DFT results

Q: What does LDA give for Ge₇C [R3m] (at a (111) biaxial strain of -1.6%)?
A: The density of states N(E) averaged over approximately E_F ± 0.4 eV is 0.102 states/eV per atom.

Q: What does HSE12 give for Y₆CoCu₅ [Immm]?
A: The density of states N(E) averaged over approximately E_F ± 0.4 eV is 0.510 states/eV per atom.

Task: estimate the GGA-PBEsol result for the point defect Te_Se in La₄PtSeS₂ [P2/m] (1 of 4 replaced).
Answer: density of states N(E) averaged over approximately E_F ± 0.4 eV 0.641 states/eV per atom

Q: What does HSEsol give for Ca₄RhPd₃ [P4/mmm]?
A: The density of states N(E) averaged over approximately E_F ± 0.4 eV is 0.313 states/eV per atom.

Task: estimate the optPBE-vdW result for the point defect Hf_Pu in PuIr₂ [Fd3̄m] (1 of 8 replaced).
Answer: density of states N(E) averaged over approximately E_F ± 0.4 eV 1.991 states/eV per atom, spin polarization near the Fermi level 67.60 %, total magnetization of the cell 33.74 Bohr magnetons and highest spin magnetic moment among all atomic sites 4.979 Bohr magnetons

Q: What does GGA-PBEsol give for Zr substituting for Ta in TaNbMnB4 [Imm2] (1 in 5)?
A: The density of states N(E) averaged over approximately E_F ± 0.4 eV is 0.331 states/eV per atom, the spin polarization near the Fermi level is 7.45 %, the total magnetization of the cell is 10.65 Bohr magnetons and the highest spin magnetic moment among all atomic sites is 2.062 Bohr magnetons.

Q: What does vdW-DF-cx give for the point defect Pb_As in LaPtAs [P6₃/mmc] (1 of 12 replaced)?
A: The density of states N(E) averaged over approximately E_F ± 0.4 eV is 0.323 states/eV per atom.

Task: estimate the optB88-vdW result for TiIrZn₂ [F4̄3m].
Answer: density of states N(E) averaged over approximately E_F ± 0.4 eV 0.656 states/eV per atom